DFT results

When Mo1 O3 Y1 (Pnma, #62) is calculated with r2SCAN+U, the computed least direct gap is 3.16 eV. As measured, YH2 (Fm-3m) has a density of 4.29 g/cm³ (fcc). We ran r2SCAN on delta-yttrium dihydride and found that its density is 4.29 g/cm³, its energy above competing phases is -27 meV/atom, its cohesive energy is 3.73 eV/atom and its states at Fermi level is 0.22 per eV per atom.